## a shorted capacitor of polar (Pca21) Hf0.5Zr0.5O2 (001) between O-ended RuO2(100) electrodes, 8 cation planes thick, ordered alloy, rutile RuO2 strained to fit the film, abrupt single-domain model, polarization counted from cubic fluorite, with 1/2 O removed and 1/2 N added for each outermost cation at its top interface, polarized toward the top interface
LDA on r2SCAN+rVV10 geometries results
remark: not checked against measurements; an electrode reconstructed; an energy is sensitive to spin; the film became distorted at an interface; the reference film became distorted at an interface; includes any change in the interface's reconstruction
energy change from the stoichiometric interface (relative to O2 and N2 at 0 K, uncorrected): 3.05 eV per O replaced

## RuAl(110)/Pca2_1-Hf0.5Zr0.5O2(001)/RuAl(110) heterostructure under short-circuit boundary conditions, 8 cation planes thick, ordered alloy, CsCl-type RuAl strained to fit the film, abrupt single-domain model, polarization counted from cubic fluorite, with 1/2 O removed and 1/2 F added for each outermost cation at its top interface, polarized away from the top interface
PBEsol with a finer k-mesh on r2SCAN+rVV10 geometries results
remark: not checked against measurements; includes any change in the interface's reconstruction
energy change from the stoichiometric interface (relative to O2 and F2 at 0 K, uncorrected): 0.29 eV per O replaced